With optB88-vdW//rev-vdW-DF2, we obtain for OH adsorbed on Rh(111) precovered with 1.3 hfac per nm² (1.57 nm² cell, hfac: hexafluoroacetylacetonate) (remark: the same calculation in rev-vdW-DF2 missed its lab check on clean surfaces) a ΔE_form (ref. H₂O(g) and H₂(g)) of -0.23 eV.